r²SCAN predicts that orthorhombic Y-Cu-Al compound YCu4Al2 [Cmmm] has a ρ of 5.99 g/cm3, an E_hull (compound itself excluded from the hull) of 135 meV per atom, a cohesive energy per atom of 4.09 eV/atom and a DOS(EF) of 0.49 per eV per atom.
r2SCAN+rVV10 gives hexagonal BaAgP (barium silver phosphide) [P6_3/mmc] a ρ of 5.95 g/cm3, an E_hull (compound itself excluded from the hull) of -62 meV per atom and a cohesive energy per atom of 3.87 eV/atom.
r²SCAN gives orthorhombic ZrFe4As2 (zirconium iron arsenide) [Pnnm] a ρ of 7.80 g/cm3, an E_hull (compound itself excluded from the hull) of 64 meV per atom, a cohesive energy per atom of 4.65 eV/atom and a DOS(EF) of 0.43 per eV per atom.
GGA-PBEsol gives LaAg2Si2 [I4/mmm] a ρ of 7.15 g/cm3, an E_hull (compound itself excluded from the hull) of -39 meV per atom and a DOS(EF) of 0.27 per eV per atom.
r2SCAN+rVV10 gives triclinic (CH6N3)(N3O4) [P-1] a ρ of 1.82 g/cm3, an E_hull (compound itself excluded from the hull) of 448 meV per atom and a cohesive energy per atom of 3.92 eV/atom.
r²SCAN gives FeB-type YCu a ρ of 5.89 g/cm3, an E_hull (compound itself excluded from the hull) of -39 meV per atom, a cohesive energy per atom of 4.26 eV/atom and a DOS(EF) of 0.64 per eV per atom.
r²SCAN predicts that orthorhombic Ti3SiN [Cmcm] has a ρ of 4.74 g/cm3, an E_hull (compound itself excluded from the hull) of -38 meV per atom, a cohesive energy per atom of 5.99 eV/atom and a DOS(EF) of 0.46 per eV per atom.
r²SCAN predicts that tetragonal Ta-Be compound Ta2Be [I4/mcm] has a ρ of 13.95 g/cm3, an E_hull (compound itself excluded from the hull) of -17 meV per atom, a cohesive energy per atom of 6.72 eV/atom and a DOS(EF) of 0.58 per eV per atom.
GGA-PBEsol gives tetragonal Co3Al2Si (cobalt aluminum silicide) [P4/mmm] a ρ of 6.53 g/cm3, an E_hull (compound itself excluded from the hull) of 25 meV per atom and a DOS(EF) of 0.48 per eV per atom.
r2SCAN+rVV10 predicts that triclinic Hg3Bi4Sb2 (mercury bismuth antimonide) [P-1] has a ρ of 10.08 g/cm3, an E_hull (compound itself excluded from the hull) of 55 meV per atom, a cohesive energy per atom of 1.93 eV/atom and a DOS(EF) of 0.28 per eV per atom.
r²SCAN gives rhombohedral Mn-Fe compound Mn6Fe7 [R-3m] a ρ of 7.17 g/cm3, an E_hull (compound itself excluded from the hull) of 35 meV per atom, a cohesive energy per atom of 3.97 eV/atom and a DOS(EF) of 0.52 per eV per atom.
r2SCAN+rVV10 gives orthorhombic chlorine trifluoride (ClF3) [Pnma] a ρ of 2.78 g/cm3, an E_hull (compound itself excluded from the hull) of -63 meV per atom and a cohesive energy per atom of 1.73 eV/atom. Experiment gives it a density of 2.53 g/cm³ (solid, 153 K).
r2SCAN+U gives monoclinic CaCrO(PO4) [C2/c] a ρ of 3.76 g/cm3 and an E_hull (compound itself excluded from the hull) of 65 meV per atom.
r²SCAN predicts that orthorhombic HfCuSi (hafnium copper silicide) [Pnma] has a ρ of 9.98 g/cm3, an E_hull (compound itself excluded from the hull) of -37 meV per atom, a cohesive energy per atom of 5.61 eV/atom and a DOS(EF) of 0.39 per eV per atom.
r²SCAN predicts that hexagonal Nb3AlC2 (niobium aluminum carbide) [P6_3/mmc] has a ρ of 6.79 g/cm3, an E_hull (compound itself excluded from the hull) of -1 meV per atom, a cohesive energy per atom of 6.99 eV/atom and a DOS(EF) of 0.24 per eV per atom.
r²SCAN gives Li2InO2F [Pmmn] a ρ of 4.87 g/cm3, an E_hull (compound itself excluded from the hull) of 32 meV per atom and a cohesive energy per atom of 4.33 eV/atom.
r²SCAN predicts that Ca2Al2SiO7 [P-421m] has a ρ of 3.07 g/cm3, an E_hull (compound itself excluded from the hull) of 23 meV per atom and a cohesive energy per atom of 6.29 eV/atom. Experiment gives Ca2Al2SiO7 (P-421m) a density of 3.006 g/cm³ (gehlenite, X-ray).
r²SCAN predicts that tetragonal LaPtCuGe2 (lanthanum platinum copper germanide) [P4/nmm] has a ρ of 9.52 g/cm3, an E_hull (compound itself excluded from the hull) of -3 meV per atom, a cohesive energy per atom of 5.08 eV/atom and a DOS(EF) of 0.37 per eV per atom.
r2SCAN+rVV10 predicts that orthorhombic CsHgTe (cesium mercury telluride) [Immm] has a ρ of 6.39 g/cm3, an E_hull (compound itself excluded from the hull) of 20 meV per atom and a cohesive energy per atom of 2.12 eV/atom.
r²SCAN predicts that tetragonal Ag8Se (silver selenide) [I4/mmm] has a ρ of 9.76 g/cm3, an E_hull (compound itself excluded from the hull) of 40 meV per atom, a cohesive energy per atom of 2.84 eV/atom and a DOS(EF) of 0.22 per eV per atom.
r²SCAN predicts that rhombohedral HfNb2C2 (hafnium niobium carbide) [R-3m] has a ρ of 9.58 g/cm3, an E_hull (compound itself excluded from the hull) of 8 meV per atom, a cohesive energy per atom of 7.67 eV/atom and a DOS(EF) of 0.22 per eV per atom.
r²SCAN predicts that rhombohedral V-Co-Pt compound VCo2Pt [R-3m] has a ρ of 12.09 g/cm3, an E_hull (compound itself excluded from the hull) of 128 meV per atom, a cohesive energy per atom of 5.16 eV/atom and a DOS(EF) of 0.62 per eV per atom.
r²SCAN gives cubic Sr2ZrTiO6 (strontium zirconium titanium oxide) [Fm-3m] a ρ of 5.23 g/cm3 and a cohesive energy per atom of 6.60 eV/atom.
r²SCAN gives MnGa [R-3m] a ρ of 7.10 g/cm3, an E_hull (compound itself excluded from the hull) of 67 meV per atom, a cohesive energy per atom of 3.20 eV/atom and a DOS(EF) of 0.54 per eV per atom.
r2SCAN+rVV10 predicts that triclinic NaC3H10P2O7N·H2O [P-1] has a ρ of 1.93 g/cm3, an E_hull (compound itself excluded from the hull) of 109 meV per atom and a cohesive energy per atom of 4.32 eV/atom.
r²SCAN predicts that ScMgIn [P63/mmc] has a ρ of 4.62 g/cm3, an E_hull (compound itself excluded from the hull) of -2 meV per atom, a cohesive energy per atom of 3.10 eV/atom and a DOS(EF) of 0.20 per eV per atom.
r2SCAN+rVV10 predicts that B1 neodymium antimonide has a ρ of 6.84 g/cm3 and a DOS(EF) of 0.115 per eV per atom.
r²SCAN predicts that orthorhombic Mg2ZnSe2S [Cmc2_1] has a ρ of 3.54 g/cm3, an E_hull (compound itself excluded from the hull) of 29 meV per atom and a cohesive energy per atom of 3.45 eV/atom.
r2SCAN+rVV10 predicts that monoclinic In2AlAsSe2S [Cm] has a ρ of 4.58 g/cm3 and a cohesive energy per atom of 3.61 eV/atom.
r²SCAN gives cubic Ca4TeS3 [Pm-3m] a ρ of 3.11 g/cm3, an E_hull (compound itself excluded from the hull) of 100 meV per atom and a cohesive energy per atom of 4.66 eV/atom.
r2SCAN+U predicts that monoclinic nickel oxide hydroxide (NiO(OH)) [Cm] has a ρ of 4.64 g/cm3 and an E_hull (compound itself excluded from the hull) of 41 meV per atom. As measured, NiO(OH) (β) has a density of 4.68 g/cm³.
r²SCAN gives Cr3Si-type Ti3Hg a ρ of 8.25 g/cm3, an E_hull (compound itself excluded from the hull) of -55 meV per atom and a DOS(EF) of 0.83 per eV per atom.